* KCa2BiO5 [Immm]: DFT (PBEsol) average electron effective mass 0.57 m₀
* Rb3LuF6 (rubidium lutetium fluoride) [C2/m, monoclinic]: DFT (PBEsol) average electron effective mass 0.52 m₀
* BaMgZr2O6 [I-42m]: DFT (PBEsol) average electron effective mass 1.01 m₀
* RbK4CuSb2 (rubidium potassium copper antimonide) [R-3m, rhombohedral]: SCAN+rVV10 average electron effective mass 0.21 m₀
* Bi5S5SbTe4 [Cm, monoclinic]: rev-vdW-DF2 (remark: doubtful: the gap is so narrow that the bands may be inverted) average electron effective mass 0.14 m₀
* Rb2Na2Pb4SbAs3 [Cm]: HSE06 hybrid DFT average electron effective mass 0.23 m₀
* Ba2SrCaS4 (barium strontium calcium sulfide) [P2/m, monoclinic]: HSE06 hybrid DFT (remark: doubtful) average electron effective mass 0.44 m₀
* ordered Ta1.5Nb0.5O3 [P-1, triclinic]: DFT (PBEsol) (remark: doubtful) average electron effective mass 1.60 m₀
* GaMoO4F [P4/nmm]: r2SCAN meta-GGA (remark: doubtful) average electron effective mass 1.50 m₀
* In3GaSc2P6 (indium gallium scandium phosphide) [C222, orthorhombic]: DFT (PBEsol) average electron effective mass 0.37 m₀
* CsK2Cl3 (cesium potassium chloride) [Immm, orthorhombic]: vdW-DF-C09 average electron effective mass 0.44 m₀
* Zr2Pt3Se10 (zirconium platinum selenide) [C2/m, monoclinic], nanosheet, 1 monolayer: r2SCAN+rVV10 (remark: doubtful) average electron effective mass 0.45 m₀